Computed values

Sc + Tl system (two neutral atoms in free space), spin-polarized (unrestricted), lowest state found | scalar-relativistic r2SCAN | expectation value of S² at a separation of 0.3 Å: 2.01 | expectation value of S² at a separation of 0.35 Å: 2.01 | expectation value of S² at a separation of 0.4 Å: 2.01 | expectation value of S² at a separation of 0.45 Å: 2.01 | expectation value of S² at a separation of 0.5 Å: 2.02 | expectation value of S² at a separation of 0.6 Å: 2.01
Re on Mo's site in free-standing monolayer MoS2 (2H) under 2% biaxial compression | DFT-HSE06 (remark: a hybrid suits the metal reservoir poorly; not checked against measurements) | E^f[D^0] with hcp Re and bcc Mo as reservoirs: 1.95 eV
m-hafnium oxide, $\mathrm{P_{O}}$ defect, O site with Hf coordination number 3 and average bond distance 2.08 Å, supercell moment 0 μB for charge +3, 1 μB for charge +2, metastable atomic arrangement for charge +3 | HISS (remark: it has rearranged away from the named sites; one charge is never the lowest (negative U); one vibration describes it poorly; the host also self-traps holes; such values missed their lab check) | 0 K emission peak width (FWHM) for capture of a VBM hole by the +2 charge state: 0.42 eV
θ-TaN (space group P-6m2) | TASK (remark: not checked against measurements) | total Fermi surface area, summed over both spins: 1.15 Å⁻² | average carrier speed at the Fermi level: 4.88 ×10⁵ m/s | Fermi-level DOS per atom: 0.0231 states/(eV atom)